At the rev-vdW-DF2 level, the reaction AlH(CH3)2* → Al(CH3)2* + H* on Al/Sc-terminated Al3Sc(111) precovered with 2.5 (MeCp) per nm² (2.03 nm² of surface per periodic cell) (remark: this method missed its lab check on clean surfaces' barriers; the surface itself rearranges; the layer rearranges into a higher form than its reference, and a lower one may exist; may include a further rebuilding of the surface; the clean surface was searched harder than the layer; the clean surface's cell may differ in width) shows a ΔΔE_TS (covered − clean, each vs. gas phase) of 0.67 eV.